Simulation summary

Ca2(O2)F2 in C2/m; r²SCAN; effective mass of holes in the a direction 4.0 m_e; b-axis hole mass mh,b 12 m_e
Pr2Nd2NCl5 in C2/m; HSE (remark: 4f levels left out); calculated energy band gap 0.0 eV
SrMgPd in Pnma; r²SCAN; mean atoms-in-molecules (AIM) basin volume for Sr 20.8 Å^3; mean atoms-in-molecules (AIM) basin volume for Mg 10.6 Å^3; mean atoms-in-molecules (AIM) basin volume for Pd 43.5 Å^3
Ni3RhPd in P-1; r²SCAN; Vzz(Rh) 0.60 ×10²¹ V/m²; EFG asymmetry parameter η at the Rh site 0.58; Vzz(Pd) -1.45 ×10²¹ V/m²; EFG asymmetry parameter η at the Pd site 0.91; magnitude of the Pd quadrupole coupling constant 23.1 MHz; frequency of the uppermost Pd NQR line 6.21 MHz
Ce2SbS5Br in P21/c; r²SCAN; Ce-projected spin moment magnitude from a calculation with spin-orbit coupling 0.99 μ_B; spin contribution to the total magnetic moment with SOC 1.98 μB per formula unit
Ag2AuGaF6 in C2/m; r²SCAN; shortest Ga–F distance 1.87 Å; shortest Au–F distance 2.02 Å; shortest Ag–F distance 2.31 Å
LaScPd6 in P4/mmm; r²SCAN; mean atoms-in-molecules (AIM) basin volume for La 17.9 Å^3; mean atoms-in-molecules (AIM) basin volume for Sc 10.1 Å^3; mean atoms-in-molecules (AIM) basin volume for Pd 18.1 Å^3
CaBi2GaO6 in R3; r²SCAN; Vzz(Ca) 1.80 ×10²¹ V/m²; EFG asymmetry parameter η at the Ca site 0.00; magnitude of the Ca quadrupole coupling constant 1.77 MHz; frequency of the uppermost Ca NQR line 0.380 MHz; Vzz(Ga) 1.88 ×10²¹ V/m²; EFG asymmetry parameter η at the Ga site 0.00